Relaxed structures from a DFT study of the reaction N-SiH2(NEt2)* + NH3 + NH3 → N-SiH2(NH2)* + HNEt2 + NH3 (co-reactant's ligand exchange; following N-H* + SiH2(NEt2)2 → N-SiH2(NEt2)* + HNEt2; the grafted Si is bonded to one NH of the surface) on β-Si3N4(0001) with 6.0 NH2 and 6.0 NH per nm²

They can include metastable forms, forms that only their symmetry keeps from distorting, and reference structures, such as a clean host or a free molecule. Many lattices were held, and may come from another functional. Learned potentials proposed many of the starting structures, and made any amorphous part.

A slab (48 H, 70 N and 46 Si atoms), relaxed in r2SCAN+rVV10 with the first 60 atoms held:
164
Lattice="13.1581 0 0 -6.5791 11.3953 0 0 0 27.5" pbc="T T F"
H 10.907 0.976 6
H 6.859 1.361 6
H 1.971 1.461 6
H 4.328 4.775 6
H 0.28 5.159 6
H 8.55 5.26 6
H -2.251 8.573 6
H 6.859 8.958 6
H 1.971 9.058 6
H 4.546 1.866 6.36
H -0.657 2.727 6.36
H 9.269 3.005 6.359
H -2.033 5.664 6.36
H 5.922 6.525 6.36
H 2.689 6.803 6.359
H 4.546 9.463 6.36
H -0.657 10.323 6.36
H -3.89 10.602 6.359
N 8.772 0 7.197
Si 10.487 0.212 7.197
Si 7.731 1.379 7.197
Si 1.52 2.207 7.197
N -0.203 2.392 7.197
N 4.609 2.426 7.197
N 8.752 2.779 7.197
N 2.193 3.798 7.197
Si 3.908 4.011 7.197
Si 1.152 5.177 7.197
Si 8.099 6.006 7.197
N -1.97 6.225 7.197
N 6.376 6.191 7.197
N 2.173 6.577 7.197
N -4.386 7.597 7.197
Si -2.672 7.809 7.197
Si 7.731 8.975 7.197
Si 1.52 9.804 7.197
N -0.203 9.989 7.197
N 4.609 10.023 7.197
N -4.406 10.375 7.197
N 4.386 0 8.649
N 10.985 1.02 8.649
N 1.97 1.372 8.649
N 6.783 1.406 8.649
Si 5.059 1.591 8.649
Si -1.152 2.42 8.649
Si 9.251 3.586 8.649
N -2.193 3.799 8.649
N 4.406 4.818 8.649
N 0.203 5.205 8.649
N 8.549 5.171 8.649
Si -1.52 5.389 8.649
Si 5.427 6.218 8.649
Si 2.672 7.384 8.649
N 4.386 7.597 8.649
N -2.173 8.617 8.649
N 1.97 8.969 8.649
N 6.782 9.003 8.649
Si 5.059 9.188 8.649
Si -1.152 10.017 8.649
Si -3.908 11.183 8.649
Si 10.492 0.201 10.101
Si 7.739 1.389 10.102
Si 1.506 2.208 10.101
N -0.219 2.393 10.094
N 4.617 2.413 10.094
N 8.76 2.792 10.094
N 2.193 3.799 10.131
Si 3.914 3.998 10.101
Si 1.159 5.189 10.101
Si 8.086 6.006 10.102
N -1.962 6.212 10.094
N 6.361 6.191 10.094
N 2.182 6.59 10.093
N -4.386 7.597 10.132
Si -2.664 7.797 10.102
Si 7.74 8.987 10.1
Si 1.505 9.803 10.104
N -0.22 9.988 10.093
N 4.617 10.01 10.093
N -4.4 10.39 10.094
N 2.193 11.393 10.13
Si 5.076 9.184 11.55
N 4.384 0.002 11.642
N 10.993 1.002 11.554
N 1.95 1.376 11.555
N 6.796 1.42 11.555
Si 5.078 1.587 11.556
Si -1.162 2.409 11.556
Si 9.246 3.601 11.557
N -2.193 3.798 11.647
N 4.413 4.799 11.555
N 0.216 5.221 11.556
N 8.531 5.175 11.556
Si -1.505 5.385 11.556
Si 5.416 6.205 11.555
Si 2.668 7.4 11.553
N 4.387 7.598 11.648
N -2.17 8.601 11.556
N 1.945 8.97 11.563
N 6.795 9.016 11.555
Si -1.166 10.008 11.553
Si -3.912 11.2 11.554
N -0.156 2.422 12.937
N 4.571 2.451 12.94
N 8.752 2.725 12.938
N 6.424 6.224 12.934
N -2.02 6.251 12.936
N 2.193 6.509 12.937
N -0.164 10.028 12.932
N 4.564 10.052 12.931
N -4.402 10.322 12.937
Si 10.475 0.232 13.017
Si 7.723 1.363 13.021
Si 1.538 2.207 13.019
Si 3.903 4.02 13.018
Si 1.146 5.154 13.016
Si 8.118 6.008 13.02
Si -2.68 7.826 13.02
Si 7.726 8.96 13.014
Si 1.526 9.817 13.025
N 8.774 0 13.168
N 2.197 3.796 13.179
N -4.387 7.599 13.186
H 4.159 1.819 13.627
H 9.508 2.678 13.623
H -0.496 3.099 13.622
H -2.436 5.618 13.62
H 2.982 6.407 13.582
H 6.073 6.884 13.627
H 4.17 9.408 13.612
H -3.64 10.27 13.615
H -0.508 10.7 13.62
H 1.832 7.924 14.254
N 10.914 1.128 14.423
N 6.736 1.277 14.433
N 2.104 1.376 14.424
N 4.338 4.937 14.413
N 0.145 5.096 14.421
N 8.675 5.175 14.426
N -2.235 8.726 14.426
N 1.98 8.923 14.425
N 6.719 8.931 14.436
H -0.522 5.847 14.545
H 6.131 9.752 14.538
H 1.801 0.421 14.557
H 11.891 1.344 14.561
H 6.077 2.023 14.607
H 8.371 4.22 14.559
H 5.315 5.139 14.568
H -1.252 8.929 14.554
H 10.474 0.801 15.275
H 7.228 1 15.273
H 2.047 1.91 15.281
H 3.862 4.691 15.27
H 0.644 4.905 15.281
H 8.622 5.708 15.284
H -2.653 8.39 15.284
H 7.27 8.791 15.277
H 4.677 8.437 15.784
Si 2.435 9.306 16.02
H 2.503 10.795 16.103
N 3.881 8.472 16.409
H 1.464 8.88 17.067
H 4.155 8.326 17.368
